Computed values

Q: What does hybrid DFT (HSE06) give for Al incorporated on the Ge sublattice in Ge1 In1 O3 (P-31m) (1-in-6 replacement) (remark: doubtful)?
A: The computed widest gap in the density of states around E$_F$ is 1.321 eV.